Calculated properties

formula  system  functional  closest C-Ru approach [Å]  Bader charge q_B of the C impurity [e]  Voronoi volume of the C solute [Å^3]
interstitial C at the asymmetric 53° grain boundary (12 -10 -2 3)/(-4 -6 10 13) in hcp Ru  site ranked 90 of 123 from the most stable by a learned potential, 0.77 solute atoms per nm²  r²SCAN  1.97  -0.90  8.2